Relaxed structures from a DFT study of these cases:
- HfCl4 adsorbed on a full inhibitor layer of pyridine (bound by pyridine → C5H4N* + H*; 2.0 per nm²) on amorphous MoO3 with 4.1 OH per nm² (a model of molybdenum's native oxide)
- the reaction O-H* + HfCl4 → O-HfCl3* + HCl at a full inhibitor layer of pyridine (bound by pyridine → C5H4N* + H*; 2.0 per nm²) on amorphous MoO3 with 4.1 OH per nm² (a model of molybdenum's native oxide)
- the reaction [C5H4N]H* + HfCl4 → [C5H4N]HfCl3* + HCl at a full inhibitor layer of pyridine (bound by pyridine → C5H4N* + H*; 2.0 per nm²) on amorphous MoO3 with 4.1 OH per nm² (a model of molybdenum's native oxide)
- HfCl4 adsorbed on a full inhibitor layer of pyridine (bound by pyridine → C5H4N* + H*; 2.0 per nm²), less one molecule per cell, on amorphous MoO3 with 4.1 OH per nm² (a model of molybdenum's native oxide)
- the reaction O-H* + HfCl4 → O-HfCl3* + HCl at a full inhibitor layer of pyridine (bound by pyridine → C5H4N* + H*; 2.0 per nm²), less one molecule per cell, on amorphous MoO3 with 4.1 OH per nm² (a model of molybdenum's native oxide)
- the reaction [C5H4N]H* + HfCl4 → [C5H4N]HfCl3* + HCl at a full inhibitor layer of pyridine (bound by pyridine → C5H4N* + H*; 2.0 per nm²), less one molecule per cell, on amorphous MoO3 with 4.1 OH per nm² (a model of molybdenum's native oxide)

They can include metastable forms and reference structures, such as a clean host or a free molecule. Learned potentials proposed many of the starting structures, and made any amorphous part.

A slab (C15Cl4H21HfMo24N3O75), relaxed in r2SCAN+rVV10 with the first 43 atoms held:
143
Lattice="13 0 0 -6.5 11.2583 0 0 0 30" pbc="T T F"
O -2.151 4.494 6
O -0.95 9.185 7.229
O 8.567 1.091 7.396
Mo -2.117 4.834 7.626
O -1.539 6.527 7.747
O 6.435 5.624 7.984
O 9.152 5.327 8.115
O -0.499 4.087 8.322
O 10.257 3.019 8.43
O 5.813 8.746 8.506
O 2.169 2.164 8.592
O 3.189 4.625 8.637
Mo -1.074 8.255 8.609
O 0.763 7.199 8.722
Mo 8.963 1.84 8.828
O 2.924 8.847 8.979
O 7.749 3.328 9.081
Mo 7.602 5.463 9.164
O -2.623 8.65 9.317
O 4.824 2.537 9.488
Mo 2.947 3.269 9.6
O 0.022 9.267 9.84
O 9.829 0.616 9.915
O -0.38 1.605 9.937
O 7.693 7.056 9.885
Mo 1.635 8.255 9.87
Mo -0.291 3.282 9.985
O -5.095 9.765 10.029
O 7.378 1.193 10.089
Mo 6.277 8.704 10.109
O -2.503 11.09 10.23
Mo 6.331 2.698 10.397
O 1.331 3.843 10.587
O 6.424 4.612 10.554
O -1.199 6.78 10.633
O 5.244 7.024 10.683
O 5.21 9.742 10.908
Mo -3.538 9.984 10.949
O 9.081 5.018 10.977
O -1.529 3.874 11.064
O 2.178 7.141 11.236
O 3.85 4.557 11.278
O 2.118 9.838 11.312
O 2.884 2.08 11.526
Mo 9.043 0.235 11.667
O 9.057 2.464 11.686
Mo 4.914 5.76 11.901
O -2.702 8.595 11.988
O 5.948 2.344 12.07
Mo 9.728 4.019 12.229
Mo -1.452 7.28 12.243
O -4.129 10.913 12.334
O 7.174 8.293 12.396
O 10.365 0.171 12.69
O 0.201 7.851 12.667
O 7.646 0.491 12.9
O -2.017 5.751 12.952
O 6.132 5.149 13.084
O 3.892 6.65 13.113
Mo 2.547 1.7 13.211
Mo 1.984 7.122 13.203
O 11.156 2.894 13.377
O 0.831 2.226 13.497
O 4.617 0.525 13.573
Mo 6.188 1.287 13.732
O 8.82 4.39 13.685
O 1.373 5.696 13.88
O 3.45 2.893 14.023
Mo 7.201 8.336 14.133
O -1.679 8.002 14.382
O 2.194 8.302 14.42
H -1.323 5.261 14.476
O 6.559 2.832 14.608
Mo -0.786 2.495 14.698
O 7.361 6.663 14.82
O -4.336 9.079 14.78
O 5.752 9.137 14.782
Mo 6.784 4.711 14.934
H -2.028 10.614 14.925
O 2.309 0.573 14.967
O 12.137 0.716 15.118
H 2.965 9.67 15.076
O 6.806 0.234 15.345
O -1.285 4.674 15.259
H 2.797 4 15.709
H 8.692 6.713 15.696
O 3.291 10.348 15.712
O -2.201 10.258 15.827
O 5.422 4.954 15.858
O 10.534 2.681 15.984
O -3.365 6.627 16.029
Mo -2.275 8.266 15.975
O 8.175 4.421 16.211
Mo 5.119 10.445 16.197
O 0.439 2.88 16.281
Mo 10.024 4.588 16.344
H 10.22 1.882 16.441
C 2.218 4.474 16.49
Mo -4.151 10.903 16.467
C 6.797 0.537 16.598
H 5.077 1.824 16.685
C 0.973 3.929 16.824
O -5.875 10.62 16.82
H 2.035 10.749 16.784
H 3.603 6.046 16.855
O -1.019 7.821 16.995
C 2.644 5.622 17.126
C 5.868 1.357 17.256
O -3.61 9.092 17.331
N 1.291 11.237 17.334
O 10.901 0.584 17.637
O 5.08 9.15 17.608
O 2.805 0.746 17.672
H -4.314 8.513 17.726
N 0.274 4.537 17.816
H -0.656 4.181 18.028
O -2.528 4.721 17.955
C 1.858 6.245 18.103
Cl 7.362 7.018 18.171
H 0.292 0.42 18.259
C 0.665 5.672 18.434
C 11.45 1.217 18.607
C 5.969 1.526 18.619
H 2.181 7.148 18.597
C 7.9 0.127 18.667
N -0.224 1.065 18.867
H 5.244 2.149 19.128
H 2.238 10.881 19.136
H 9.692 2.268 19.238
H -0.028 6.072 19.16
C 6.987 0.894 19.345
Hf 5.673 8.457 19.285
C 10.742 2.109 19.439
C 0.425 1.676 19.881
H 1.474 1.433 19.966
Cl 4.62 6.466 20.053
Cl -5.474 9.62 20.259
H 7.07 1.003 20.417
C 11.387 2.748 20.467
Cl 4.121 9.843 20.553
C -0.246 2.533 20.706
H 10.831 3.431 21.098
H 0.274 3.022 21.516

A slab (C15H21Mo24N3O75), relaxed in r2SCAN+rVV10 with the first 43 atoms held:
138
Lattice="13 0 0 -6.5 11.2583 0 0 0 27.5" pbc="T T F"
O -2.151 4.494 6
O -0.95 9.185 7.229
O 8.567 1.091 7.396
Mo -2.117 4.834 7.626
O -1.539 6.527 7.747
O 6.435 5.624 7.984
O 9.152 5.327 8.115
O -0.499 4.087 8.322
O 10.257 3.019 8.43
O 5.813 8.746 8.506
O 2.169 2.164 8.592
O 3.189 4.625 8.637
Mo -1.074 8.255 8.609
O 0.763 7.199 8.722
Mo 8.963 1.84 8.828
O 2.924 8.847 8.979
O 7.749 3.328 9.081
Mo 7.602 5.463 9.164
O -2.623 8.65 9.317
O 4.824 2.537 9.488
Mo 2.947 3.269 9.6
O 0.022 9.267 9.84
O 9.829 0.616 9.915
O -0.38 1.605 9.937
O 7.693 7.056 9.885
Mo 1.635 8.255 9.87
Mo -0.291 3.282 9.985
O -5.095 9.765 10.029
O 7.378 1.193 10.089
Mo 6.277 8.704 10.109
O -2.503 11.09 10.23
Mo 6.331 2.698 10.397
O 1.331 3.843 10.587
O 6.424 4.612 10.554
O -1.199 6.78 10.633
O 5.244 7.024 10.683
O 5.21 9.742 10.907
Mo -3.538 9.984 10.949
O 9.081 5.018 10.977
O -1.529 3.874 11.064
O 2.178 7.141 11.236
O 3.85 4.557 11.278
O 2.118 9.838 11.312
O 2.902 2.088 11.532
Mo 9.046 0.238 11.662
O 9.083 2.458 11.68
Mo 4.903 5.768 11.907
O -2.752 8.554 11.929
O 5.935 2.348 12.074
Mo 9.731 4.029 12.228
Mo -1.479 7.258 12.275
O 7.177 8.252 12.351
O -4.121 10.914 12.352
O 0.202 7.835 12.642
O 10.359 0.158 12.696
O 7.642 0.509 12.897
O -2 5.653 12.906
O 6.131 5.161 13.087
O 3.885 6.669 13.103
Mo 2.562 1.68 13.2
Mo 1.957 7.148 13.191
O 11.168 2.86 13.392
O 0.826 2.145 13.481
O 4.591 0.527 13.579
Mo 6.169 1.29 13.71
O 8.775 4.373 13.671
O 1.387 5.709 13.882
O 3.418 2.886 14.036
Mo 7.155 8.327 14.077
O -1.759 7.917 14.245
H -1.467 5.171 14.409
O 2.193 8.333 14.408
O 6.53 2.817 14.629
Mo -0.775 2.404 14.701
O 5.659 9.132 14.662
O -4.444 9.172 14.695
O 7.367 6.698 14.835
Mo 6.825 4.69 14.918
H -2.019 10.512 14.876
H 2.932 9.794 15.012
O 2.333 0.601 15.057
O 12.163 0.69 15.174
O -1.303 4.662 15.244
O 6.802 0.193 15.321
H 8.788 6.606 15.54
O 3.292 10.429 15.671
O -2.209 10.152 15.771
O 5.488 5.001 15.863
O -3.302 6.473 15.923
O 10.561 2.615 16.029
Mo -2.147 8.145 15.982
H 9.98 1.845 16.068
H 0.123 5.295 16.075
O 0.526 2.889 16.232
O 8.183 4.37 16.232
Mo 5.11 10.194 16.265
Mo 10.045 4.537 16.389
Mo -4.141 10.733 16.39
C 6.793 0.463 16.57
N 1.006 5.105 16.568
H 5.002 1.638 16.693
C 1.336 3.793 16.664
H 2.11 10.781 16.71
H 1.432 7.109 16.758
O -5.873 10.41 16.762
O -0.817 7.719 16.92
C 1.81 6.116 16.956
C 5.817 1.208 17.259
H 2.843 2.448 17.35
C 2.568 3.49 17.27
O -3.631 8.856 17.253
N 1.331 11.214 17.288
O 4.986 8.937 17.381
C 3.016 5.85 17.541
H -4.371 8.278 17.468
O 10.982 0.331 17.727
C 3.386 4.508 17.699
O 2.82 0.392 17.757
H 3.675 6.662 17.815
O -2.558 4.711 18.006
H 0.418 0.31 18.12
H 4.35 4.271 18.132
C 11.591 1.099 18.543
C 7.931 0.077 18.623
C 5.907 1.332 18.623
N -0.06 0.999 18.714
H 2.306 10.881 19.067
H 5.136 1.874 19.158
H 9.864 2.202 19.16
C 6.972 0.752 19.331
C 10.929 2.084 19.304
H 1.722 1.614 19.528
C 0.658 1.8 19.529
C -1.357 2.905 20.138
C 0.035 2.768 20.264
H 7.049 0.834 20.405
H -1.873 3.687 20.68
H 0.613 3.418 20.903

A slab (C15Cl3H20HfMo24N3O75), relaxed in r2SCAN+rVV10 with the first 43 atoms held:
141
Lattice="13 0 0 -6.5 11.2583 0 0 0 30" pbc="T T F"
O -2.151 4.494 6
O -0.95 9.185 7.229
O 8.567 1.091 7.396
Mo -2.117 4.834 7.626
O -1.539 6.527 7.747
O 6.435 5.624 7.984
O 9.152 5.327 8.115
O -0.499 4.087 8.322
O 10.257 3.019 8.43
O 5.813 8.746 8.506
O 2.169 2.164 8.592
O 3.189 4.625 8.637
Mo -1.074 8.255 8.609
O 0.763 7.199 8.722
Mo 8.963 1.84 8.828
O 2.924 8.847 8.979
O 7.749 3.328 9.081
Mo 7.602 5.463 9.164
O -2.623 8.65 9.317
O 4.824 2.537 9.488
Mo 2.947 3.269 9.6
O 0.022 9.267 9.84
O 9.829 0.616 9.915
O -0.38 1.605 9.937
O 7.693 7.056 9.885
Mo 1.635 8.255 9.87
Mo -0.291 3.282 9.985
O -5.095 9.765 10.029
O 7.378 1.193 10.089
Mo 6.277 8.704 10.109
O -2.503 11.09 10.23
Mo 6.331 2.698 10.397
O 1.331 3.843 10.587
O 6.424 4.612 10.554
O -1.199 6.78 10.633
O 5.244 7.024 10.683
O 5.21 9.742 10.908
Mo -3.538 9.984 10.949
O 9.081 5.018 10.977
O -1.529 3.874 11.064
O 2.178 7.141 11.236
O 3.85 4.557 11.278
O 2.118 9.838 11.312
Mo 8.998 0.248 11.646
O 2.86 2.074 11.632
O 8.984 2.49 11.741
Mo 4.916 5.757 11.898
O -2.708 8.588 12.013
O 5.901 2.351 12.067
Mo -1.424 7.313 12.231
Mo 9.704 4.031 12.258
O -4.133 10.866 12.338
O 7.157 8.226 12.425
O 0.228 7.915 12.633
O 10.295 0.226 12.704
O 7.543 0.432 12.845
O -1.985 5.827 13.002
O 6.113 5.124 13.096
O 3.904 6.665 13.11
Mo 2.004 7.223 13.191
Mo 2.707 1.738 13.352
O 11.103 2.982 13.386
O 0.765 2.554 13.618
O 4.466 0.769 13.662
Mo 6.223 1.356 13.735
O 8.78 4.495 13.684
O 1.376 5.843 13.95
O 3.343 3.121 14.127
Mo 7.134 8.355 14.145
O 2.274 8.458 14.336
O -1.503 8.308 14.424
H -1.267 5.271 14.499
Mo -0.705 2.621 14.649
O 6.736 2.858 14.583
O 5.789 9.385 14.727
O -4.27 8.888 14.811
O 2.109 0.645 14.876
Mo 6.797 4.742 14.934
O 7.03 6.753 14.902
H 3.009 10.048 14.903
O 12.052 0.969 15.074
H -2.175 10.898 15.084
O -1.221 4.683 15.283
O 6.721 0.231 15.372
H 2.471 3.968 15.426
O 3.301 10.63 15.629
Mo -2.566 8.368 15.736
O -3.065 6.563 15.756
O 5.425 4.775 15.883
O -2.41 10.467 15.94
O 10.467 2.853 16.026
H 3.566 5.907 15.986
H 9.872 2.096 16.097
N 2.094 4.489 16.231
O 8.169 4.584 16.247
Mo 10.003 4.771 16.326
O 0.407 2.959 16.355
Mo 5.081 10.35 16.351
Mo -4.233 11.155 16.534
C 6.765 0.496 16.621
C 2.703 5.641 16.575
H 2.044 10.76 16.714
H 5.075 1.816 16.8
C 0.962 4.032 16.821
O -6.042 10.776 16.837
C 5.869 1.313 17.336
N 1.283 11.174 17.313
O -1.718 8.153 17.432
O 4.869 9.026 17.36
O -4.041 9.239 17.48
O 2.616 1.125 17.634
C 2.229 6.39 17.616
H -4.946 8.906 17.575
O 10.882 0.528 17.692
C 0.476 4.76 17.915
H 2.729 7.313 17.876
O -2.67 4.952 17.961
H 0.249 0.49 18.292
C 1.102 5.926 18.3
H -0.427 4.419 18.396
C 7.919 0.018 18.649
C 11.406 1.253 18.611
C 5.998 1.424 18.699
N -0.275 1.123 18.915
H 9.632 2.351 19.094
H 0.69 6.494 19.124
Hf -2.762 8.263 19.057
H 2.271 10.763 19.073
H 5.286 2.026 19.251
C 7.026 0.752 19.381
C 10.67 2.199 19.351
Cl 8.208 7.085 19.385
C 0.35 1.825 19.882
H 1.408 1.627 19.987
Cl -2.649 10.355 20.129
C 11.288 2.919 20.345
H 7.122 0.81 20.455
C -0.352 2.725 20.635
Cl -1.416 7.021 20.567
H 10.723 3.666 20.89
H 0.147 3.295 21.404

A slab (C10H16Mo24N2O75, net moment 2 μB), relaxed in r2SCAN+rVV10 with the first 43 atoms held:
127
Lattice="13 0 0 -6.5 11.2583 0 0 0 27.5" pbc="T T F"
O -2.151 4.494 6
O -0.95 9.185 7.229
O 8.567 1.091 7.396
Mo -2.117 4.834 7.626
O -1.539 6.527 7.747
O 6.435 5.624 7.984
O 9.152 5.327 8.115
O -0.499 4.087 8.322
O 10.257 3.019 8.43
O 5.813 8.746 8.506
O 2.169 2.164 8.592
O 3.189 4.625 8.637
Mo -1.074 8.255 8.609
O 0.763 7.199 8.722
Mo 8.963 1.84 8.828
O 2.924 8.847 8.979
O 7.749 3.328 9.081
Mo 7.602 5.463 9.164
O -2.623 8.65 9.317
O 4.824 2.537 9.488
Mo 2.947 3.269 9.6
O 0.022 9.267 9.84
O 9.829 0.616 9.915
O -0.38 1.605 9.937
O 7.693 7.056 9.885
Mo 1.635 8.255 9.87
Mo -0.291 3.282 9.985
O -5.095 9.765 10.029
O 7.378 1.193 10.089
Mo 6.277 8.704 10.109
O -2.503 11.09 10.23
Mo 6.331 2.698 10.397
O 1.331 3.843 10.587
O 6.424 4.612 10.554
O -1.199 6.78 10.633
O 5.244 7.024 10.683
O 5.21 9.742 10.907
Mo -3.538 9.984 10.949
O 9.081 5.018 10.977
O -1.529 3.874 11.064
O 2.178 7.141 11.236
O 3.85 4.557 11.278
O 2.118 9.838 11.312
Mo 8.992 0.25 11.648
O 2.907 2.093 11.591
O 9.001 2.476 11.688
Mo 4.957 5.733 11.886
O -2.689 8.593 11.99
O 5.882 2.312 12.067
Mo 9.716 4.009 12.224
Mo -1.449 7.274 12.245
O -4.136 10.898 12.326
O 7.165 8.262 12.399
O 10.313 0.225 12.67
O 0.215 7.789 12.709
O 7.573 0.463 12.889
O -2.016 5.758 12.973
O 6.138 5.155 13.126
O 3.91 6.645 13.09
Mo 2.012 7.056 13.174
Mo 2.733 1.744 13.285
O 11.135 2.859 13.343
O 0.827 2.327 13.556
O 4.403 0.701 13.685
Mo 6.184 1.346 13.722
O 8.81 4.411 13.673
O 1.434 5.558 13.756
O 3.392 3.123 14.004
Mo 7.168 8.341 14.133
H -1.271 5.129 14.413
O -1.7 8.09 14.383
O 2.2 8.162 14.468
Mo -0.716 2.392 14.585
O 6.665 2.827 14.623
O 5.725 9.144 14.743
O -4.394 9.149 14.772
O 12.029 0.729 14.901
O 7.394 6.696 14.884
O 2.161 0.686 15.017
Mo 6.888 4.715 14.963
H 2.966 9.529 15.025
H -2.182 10.79 14.98
O -1.165 4.562 15.208
H 1.552 4.664 15.258
O 6.641 0.198 15.383
O 3.311 10.304 15.531
H 8.807 6.679 15.663
O 5.549 4.92 15.937
O -2.371 10.354 15.857
O 10.644 2.633 16.024
Mo -2.306 8.355 15.965
O -3.281 6.644 16.075
O 8.317 4.43 16.233
H 2.931 6.214 16.223
O 0.409 2.668 16.272
N 1.711 4.549 16.268
Mo 10.177 4.54 16.374
Mo -4.328 10.912 16.447
Mo 4.954 10.287 16.455
C 6.775 0.63 16.578
H 10.583 1.895 16.665
O -6.049 10.493 16.721
H 2.098 10.995 16.659
H 4.948 1.744 16.773
C 1.097 3.531 16.924
C 2.499 5.462 16.87
O -1.022 8.026 16.989
N 7.915 0.269 17.229
C 5.856 1.438 17.276
O -3.748 9.088 17.344
O 4.814 8.911 17.426
O 11.043 0.354 17.475
H -4.473 8.524 17.634
O 2.587 0.685 17.715
O -2.338 4.695 17.958
C 2.713 5.402 18.22
C 1.289 3.452 18.314
C 8.191 0.625 18.501
C 6.125 1.81 18.569
H 3.35 6.136 18.69
H 0.802 2.644 18.84
H 9.14 0.282 18.886
C 2.087 4.379 18.943
H 5.412 2.429 19.101
C 7.307 1.398 19.204
H 2.231 4.313 20.015
H 7.535 1.685 20.219

A slab (C10Cl3H15HfMo24N2O75, net moment 2 μB), relaxed in r2SCAN+rVV10 with the first 43 atoms held:
130
Lattice="13 0 0 -6.5 11.2583 0 0 0 30" pbc="T T F"
O -2.151 4.494 6
O -0.95 9.185 7.229
O 8.567 1.091 7.396
Mo -2.117 4.834 7.626
O -1.539 6.527 7.747
O 6.435 5.624 7.984
O 9.152 5.327 8.115
O -0.499 4.087 8.322
O 10.257 3.019 8.43
O 5.813 8.746 8.506
O 2.169 2.164 8.592
O 3.189 4.625 8.637
Mo -1.074 8.255 8.609
O 0.763 7.199 8.722
Mo 8.963 1.84 8.828
O 2.924 8.847 8.979
O 7.749 3.328 9.081
Mo 7.602 5.463 9.164
O -2.623 8.65 9.317
O 4.824 2.537 9.488
Mo 2.947 3.269 9.6
O 0.022 9.267 9.84
O 9.829 0.616 9.915
O -0.38 1.605 9.937
O 7.693 7.056 9.885
Mo 1.635 8.255 9.87
Mo -0.291 3.282 9.985
O -5.095 9.765 10.029
O 7.378 1.193 10.089
Mo 6.277 8.704 10.109
O -2.503 11.09 10.23
Mo 6.331 2.698 10.397
O 1.331 3.843 10.587
O 6.424 4.612 10.554
O -1.199 6.78 10.633
O 5.244 7.024 10.683
O 5.21 9.742 10.908
Mo -3.538 9.984 10.949
O 9.081 5.018 10.977
O -1.529 3.874 11.064
O 2.178 7.141 11.236
O 3.85 4.557 11.278
O 2.118 9.838 11.312
Mo 8.985 0.251 11.647
O 2.889 2.102 11.588
O 8.968 2.482 11.709
Mo 4.951 5.734 11.886
O -2.701 8.588 11.988
O 5.893 2.321 12.062
Mo 9.701 4.012 12.24
Mo -1.439 7.288 12.24
O -4.137 10.884 12.333
O 7.173 8.225 12.447
O 10.299 0.234 12.678
O 0.233 7.777 12.709
O 7.547 0.433 12.881
O -2.015 5.796 12.982
O 6.113 5.095 13.113
O 3.932 6.662 13.087
Mo 2.027 7.086 13.188
Mo 2.719 1.767 13.291
O 11.111 2.898 13.333
O 0.788 2.373 13.546
O 4.399 0.778 13.655
Mo 6.192 1.341 13.733
O 8.808 4.444 13.686
O 1.482 5.602 13.829
O 3.336 3.162 14.011
Mo 7.126 8.324 14.176
H -1.238 5.181 14.441
O 2.243 8.225 14.443
O -1.616 8.292 14.352
Mo -0.731 2.46 14.587
O 6.704 2.836 14.589
O 5.755 9.26 14.727
O 12.011 0.802 14.931
O 7.096 6.696 14.899
O -4.316 8.915 14.933
O 2.134 0.682 14.98
Mo 6.798 4.722 14.97
H 3.006 9.612 15.049
O -1.184 4.581 15.212
H -2.159 10.872 15.163
O 6.609 0.24 15.414
H 1.665 4.657 15.365
O 3.325 10.385 15.568
O -3.013 6.497 15.803
Mo -2.567 8.304 15.757
O 5.434 4.793 15.924
O 10.54 2.721 15.973
O -2.438 10.417 15.988
O 8.218 4.516 16.238
O 0.374 2.727 16.268
Mo 10.069 4.658 16.297
N 1.652 4.614 16.39
H 2.838 6.303 16.458
Mo 4.975 10.389 16.494
Mo -4.31 11.047 16.504
C 6.767 0.721 16.595
H 4.982 1.906 16.746
H 10.504 2.033 16.666
O -6.029 10.556 16.727
H 2.068 11.043 16.701
C 0.923 3.64 16.99
C 2.296 5.589 17.064
N 7.898 0.351 17.252
C 5.886 1.595 17.254
O -1.524 8.143 17.303
O 4.844 8.994 17.437
O 11.06 0.438 17.526
O -3.869 9.19 17.564
O 2.51 0.938 17.685
H -4.718 8.776 17.777
O -2.55 4.751 17.914
C 0.84 3.658 18.39
C 2.235 5.631 18.43
C 8.2 0.764 18.502
C 6.186 2.035 18.521
H 9.137 0.402 18.9
H 0.259 2.883 18.869
H 5.504 2.708 19.025
H 2.745 6.417 18.966
C 1.487 4.649 19.093
Hf -2.3 8.422 19.068
C 7.356 1.612 19.166
Cl 8.821 7.182 19.774
Cl -2.056 10.593 19.89
H 7.603 1.943 20.164
H 1.408 4.674 20.173
Cl -0.626 7.31 20.285

A slab (C10H16Mo24N2O75, net moment 2 μB), relaxed in r2SCAN+rVV10 with the first 43 atoms held:
127
Lattice="13 0 0 -6.5 11.2583 0 0 0 27.5" pbc="T T F"
O -2.151 4.494 6
O -0.95 9.185 7.229
O 8.567 1.091 7.396
Mo -2.117 4.834 7.626
O -1.539 6.527 7.747
O 6.435 5.624 7.984
O 9.152 5.327 8.115
O -0.499 4.087 8.322
O 10.257 3.019 8.43
O 5.813 8.746 8.506
O 2.169 2.164 8.592
O 3.189 4.625 8.637
Mo -1.074 8.255 8.609
O 0.763 7.199 8.722
Mo 8.963 1.84 8.828
O 2.924 8.847 8.979
O 7.749 3.328 9.081
Mo 7.602 5.463 9.164
O -2.623 8.65 9.317
O 4.824 2.537 9.488
Mo 2.947 3.269 9.6
O 0.022 9.267 9.84
O 9.829 0.616 9.915
O -0.38 1.605 9.937
O 7.693 7.056 9.885
Mo 1.635 8.255 9.87
Mo -0.291 3.282 9.985
O -5.095 9.765 10.029
O 7.378 1.193 10.089
Mo 6.277 8.704 10.109
O -2.503 11.09 10.23
Mo 6.331 2.698 10.397
O 1.331 3.843 10.587
O 6.424 4.612 10.554
O -1.199 6.78 10.633
O 5.244 7.024 10.683
O 5.21 9.742 10.907
Mo -3.538 9.984 10.949
O 9.081 5.018 10.977
O -1.529 3.874 11.064
O 2.178 7.141 11.236
O 3.85 4.557 11.278
O 2.118 9.838 11.312
O 2.91 2.065 11.54
Mo 8.998 0.247 11.651
O 9.023 2.481 11.718
Mo 4.941 5.743 11.89
O -2.693 8.602 11.989
O 5.873 2.296 12.059
Mo 9.729 4.025 12.231
Mo -1.442 7.29 12.241
O -4.142 10.905 12.327
O 7.158 8.274 12.405
O 10.318 0.222 12.678
O 0.207 7.838 12.697
O 7.574 0.455 12.886
O -2.006 5.769 12.962
O 6.147 5.147 13.102
O 3.91 6.637 13.104
Mo 2.728 1.709 13.232
Mo 2.005 7.094 13.196
O 11.186 2.909 13.377
O 0.871 2.358 13.5
O 4.415 0.628 13.661
Mo 6.171 1.322 13.711
O 8.837 4.434 13.693
O 1.394 5.649 13.833
O 3.497 3.042 13.932
Mo 7.146 8.359 14.138
H -1.348 5.239 14.419
O -1.724 8.072 14.391
O 2.22 8.241 14.451
Mo -0.627 2.517 14.606
O 6.666 2.818 14.588
O 5.735 9.226 14.735
O -4.39 9.113 14.793
Mo 6.849 4.703 14.93
O 7.301 6.708 14.89
H -2.203 10.802 14.945
O 2.144 0.681 14.981
O 12.135 0.868 14.986
H 3.003 9.622 14.996
O -1.253 4.675 15.22
O 6.645 0.202 15.388
O 3.348 10.392 15.511
H 2.955 4.131 15.625
H 8.706 6.721 15.678
O -2.387 10.368 15.834
O 5.503 4.873 15.9
Mo -2.367 8.372 15.954
O 10.714 2.718 16.083
O -3.381 6.683 16.085
O 0.6 3.002 16.16
O 8.261 4.424 16.228
C 2.36 4.608 16.39
Mo 10.101 4.585 16.36
Mo -4.32 10.959 16.446
Mo 4.972 10.342 16.467
C 6.779 0.666 16.57
H 10.597 1.943 16.669
C 1.11 4.059 16.705
H 3.725 6.202 16.738
O -6.04 10.529 16.744
H 2.128 11.085 16.656
H 4.926 1.737 16.755
C 2.772 5.767 17.011
O -1.118 8.013 17.018
N 7.936 0.353 17.22
C 5.846 1.468 17.257
O 4.795 8.955 17.416
O -3.76 9.154 17.37
O 11.049 0.4 17.494
O 2.593 0.78 17.67
N 0.394 4.677 17.68
H -4.5 8.616 17.671
H -0.537 4.321 17.887
O -2.402 4.786 17.957
C 1.97 6.397 17.97
C 0.773 5.821 18.289
H 2.276 7.322 18.437
C 8.213 0.752 18.48
C 6.116 1.883 18.537
H 9.176 0.444 18.863
H 0.063 6.227 18.994
H 5.392 2.497 19.058
C 7.315 1.519 19.17
H 7.545 1.839 20.175

A slab (C10Cl4H16HfMo24N2O75), relaxed in r2SCAN+rVV10 with the first 43 atoms held:
132
Lattice="13 0 0 -6.5 11.2583 0 0 0 30" pbc="T T F"
O -2.151 4.494 6
O -0.95 9.185 7.229
O 8.567 1.091 7.396
Mo -2.117 4.834 7.626
O -1.539 6.527 7.747
O 6.435 5.624 7.984
O 9.152 5.327 8.115
O -0.499 4.087 8.322
O 10.257 3.019 8.43
O 5.813 8.746 8.506
O 2.169 2.164 8.592
O 3.189 4.625 8.637
Mo -1.074 8.255 8.609
O 0.763 7.199 8.722
Mo 8.963 1.84 8.828
O 2.924 8.847 8.979
O 7.749 3.328 9.081
Mo 7.602 5.463 9.164
O -2.623 8.65 9.317
O 4.824 2.537 9.488
Mo 2.947 3.269 9.6
O 0.022 9.267 9.84
O 9.829 0.616 9.915
O -0.38 1.605 9.937
O 7.693 7.056 9.885
Mo 1.635 8.255 9.87
Mo -0.291 3.282 9.985
O -5.095 9.765 10.029
O 7.378 1.193 10.089
Mo 6.277 8.704 10.109
O -2.503 11.09 10.23
Mo 6.331 2.698 10.397
O 1.331 3.843 10.587
O 6.424 4.612 10.554
O -1.199 6.78 10.633
O 5.244 7.024 10.683
O 5.21 9.742 10.908
Mo -3.538 9.984 10.949
O 9.081 5.018 10.977
O -1.529 3.874 11.064
O 2.178 7.141 11.236
O 3.85 4.557 11.278
O 2.118 9.838 11.312
O 2.88 2.077 11.539
Mo 9.031 0.239 11.667
O 9.044 2.467 11.694
Mo 4.912 5.763 11.902
O -2.693 8.597 11.99
O 5.943 2.331 12.065
Mo 9.724 4.021 12.229
Mo -1.448 7.279 12.246
O -4.132 10.912 12.33
O 7.212 8.273 12.377
O 10.358 0.181 12.682
O 0.201 7.872 12.667
O 7.635 0.478 12.914
O -2.002 5.746 12.955
O 6.128 5.157 13.088
O 3.887 6.655 13.108
Mo 2.551 1.693 13.221
Mo 1.986 7.159 13.202
O 11.164 2.884 13.355
O 0.818 2.245 13.498
O 4.597 0.545 13.574
Mo 6.18 1.291 13.735
O 8.828 4.398 13.687
O 1.375 5.747 13.904
O 3.44 2.896 14.029
Mo 7.214 8.339 14.118
O -1.685 7.98 14.396
O 2.239 8.353 14.402
H -1.329 5.204 14.495
O 6.57 2.846 14.579
Mo -0.781 2.459 14.668
O 5.815 9.213 14.698
O 7.321 6.673 14.85
O -4.307 9.046 14.786
O 2.276 0.546 14.929
Mo 6.766 4.723 14.944
H -2.032 10.609 14.938
O 12.113 0.689 15.049
H 3.064 9.628 15.053
O -1.297 4.604 15.269
O 6.77 0.283 15.396
H 2.667 4.079 15.632
O 3.41 10.349 15.637
H 8.689 6.684 15.74
O -2.218 10.255 15.836
O 5.397 4.934 15.867
O 10.542 2.621 15.983
Mo -2.298 8.255 15.982
O -3.369 6.594 16.067
O 8.161 4.41 16.213
O 0.417 2.789 16.261
Mo 10.014 4.538 16.371
Mo 5.119 10.544 16.374
Mo -4.174 10.888 16.445
C 2.107 4.472 16.47
C 6.854 0.779 16.586
H 5.041 1.925 16.647
H 10.417 1.887 16.608
C 0.926 3.828 16.847
H 3.399 6.12 16.831
O -5.913 10.56 16.751
H 2.121 11.061 16.813
O -1.051 7.808 17.007
C 2.494 5.613 17.143
C 5.934 1.646 17.19
N 7.955 0.421 17.299
O -3.625 9.102 17.343
O 5.049 8.984 17.356
O 11.182 0.436 17.546
O 2.776 0.755 17.609
H -4.347 8.539 17.73
N 0.258 4.318 17.92
O -2.563 4.595 17.986
H -0.614 3.864 18.169
C 1.734 6.121 18.203
Cl 7.332 7.117 18.231
C 8.211 0.873 18.546
C 6.188 2.133 18.454
C 0.612 5.441 18.58
H 2.018 7.023 18.726
H 5.487 2.821 18.91
H 9.115 0.497 19.003
C 7.342 1.746 19.146
Hf 5.338 8.245 19.167
H -0.046 5.744 19.382
Cl 3.19 9.193 19.751
Cl 4.663 6.11 19.946
H 7.555 2.117 20.138
Cl 6.607 9.643 20.531
